Computed values

PdGeS3 (C2/m) was studied in rev-vdW-DF2, where its volume equals 22 Å3/atom.

Cu2ZnPtO4 (Cmmm) was studied in r²SCAN+U, where its volume equals 12 Å3/atom.

Within r²SCAN, BeP2 (#14) is found to have a volume of 16 Å3/atom.

Within r²SCAN, Ni2WHfB2 (#31) is found to have a volume of 11 Å3/atom.